First-principles data

| crystal | space group | method | result |
|---|---|---|---|
| Pt$_2$Ta$_5$Ti | P$\bar{4}$m2, no. 115 | r²SCAN | DOS at E$_F$ with SOC 0.70 per eV per atom; E$_{coh}$ with spin-orbit coupling 7.11 eV per atom |
| Au$_4$TiMg | Cmmm, no. 65 | r²SCAN | DOS at E$_F$ with SOC 0.34 per eV per atom |